| Formula | Space group | Case | Functional | Remark | Energy of formation [eV] |
|---|---|---|---|---|---|
| MgCoGeO4 | No. 74 | neutral germanium vacancy defect (v(Ge)), vs. pure elements, 28 atoms/cell | DFT-PBEsol | doubtful | 4.56 |
| TiNb2CN2 | No. 164 | neutral hydrogen interstitial (H(i)), vs. pure elements, 24 atoms/cell | DFT-PBE | - | 1.98 |